1. Ba2AlGe2 in Ibam: r2SCAN D_calc 4.61 g/cc, energy relative to the most stable decomposition products 37 meV per atom, cohesive energy 3.68 eV atom⁻¹, DOS at the Fermi level 0.52 per eV per atom
2. NbTi3As2 in #107: r2SCAN D_calc 6.64 g/cc, energy relative to the most stable decomposition products 41 meV per atom, cohesive energy 5.20 eV atom⁻¹, DOS at the Fermi level 0.57 per eV per atom
3. TiBaF6 in #166: r2SCAN D_calc 4.34 g/cc, energy relative to the most stable decomposition products -96 meV per atom, cohesive energy 5.47 eV atom⁻¹
4. Al2PdNi in #123: r2SCAN D_calc 7.01 g/cc, energy relative to the most stable decomposition products 27 meV per atom, cohesive energy 4.76 eV atom⁻¹, DOS at the Fermi level 0.34 per eV per atom
5. ReSc6Sb2 in #189: r2SCAN+rVV10 D_calc 5.77 g/cc, energy relative to the most stable decomposition products -13 meV per atom, cohesive energy 5.00 eV atom⁻¹, DOS at the Fermi level 0.48 per eV per atom
6. zircon-type LuPO4 in #141: r2SCAN D_calc 6.52 g/cc, energy relative to the most stable decomposition products -177 meV per atom, cohesive energy 6.44 eV atom⁻¹; vs expt.: density = 6.53 g/cm³
7. Cs2Cu2ThS4 in C2/m: r2SCAN D_calc 5.33 g/cc, energy relative to the most stable decomposition products 19 meV per atom, cohesive energy 4.42 eV atom⁻¹
8. TbLiS2 in #166: r2SCAN D_calc 4.63 g/cc, energy relative to the most stable decomposition products -45 meV per atom
9. L10 PdMn: r2SCAN D_calc 9.12 g/cc, energy relative to the most stable decomposition products -79 meV per atom, cohesive energy 4.21 eV atom⁻¹, DOS at the Fermi level 0.11 per eV per atom
10. Ta2Ba3S7 in #139: r2SCAN D_calc 5.59 g/cc, energy relative to the most stable decomposition products 41 meV per atom, cohesive energy 5.40 eV atom⁻¹, DOS at the Fermi level 0.21 per eV per atom
11. BeTi36 in #164, spin-restricted: r2SCAN D_calc 4.53 g/cc, cohesive energy 4.60 eV atom⁻¹, DOS at the Fermi level 0.817 per eV per atom
12. Sn2CdMgP4 in #82: r2SCAN D_calc 4.09 g/cc, energy relative to the most stable decomposition products -1 meV per atom, cohesive energy 3.15 eV atom⁻¹
13. Ga15Sn8TaO32 in P1: r2SCAN D_calc 5.25 g/cc, energy relative to the most stable decomposition products 133 meV per atom, cohesive energy 4.80 eV atom⁻¹
14. CdBeGe2P4 in #82: r2SCAN D_calc 4.08 g/cc, energy relative to the most stable decomposition products 42 meV per atom, cohesive energy 3.49 eV atom⁻¹
15. InHgCuTe3 in #8: r2SCAN D_calc 6.60 g/cc, energy relative to the most stable decomposition products 4 meV per atom, cohesive energy 2.57 eV atom⁻¹, DOS at the Fermi level 0.00 per eV per atom
16. Cs2Sr3Cl8 in P-1, no spin: r2SCAN+rVV10 D_calc 2.87 g/cc, cohesive energy 4.06 eV atom⁻¹